Calculated properties

formula  space group  system  functional  remark  highest optical phonon frequency at Γ [cm-1]
Pd₅IrAg₂  P2/m, no. 10  -  PET-OMat-S (machine-learned potential)  without LO-TO splitting  213
In₂Al₂PAs₃  P3m1, no. 156  under biaxial strain of +2.4% in the (101̄0) plane, other dimensions fixed  DFT (r2SCAN)  without LO-TO splitting  399
MgHfIrAl  F4̄3m, no. 216  in the unit cell of MgHfIrGa  DFT (r2SCAN)  without LO-TO splitting  334
Ga3Al2As4Sb  Imm2  -  DFT (PBEsol)  without LO-TO splitting  370